Calculations on Al$_5$As$_2$P$_2$Sb (No. 160) (at a pressure of 6 GPa) with GFN1-xTB (tight binding) yield a lowest optical phonon at the zone centre (negative if imaginary) of -43.60 cm⁻¹.
With PET-MAD-S 1.6 (machine-learned potential), we obtain for Li4OBr2 (I4/mmm) (+2.25% uniaxial strain along [110]) a lowest optical phonon at the zone centre (negative if imaginary) of 82.30 cm⁻¹.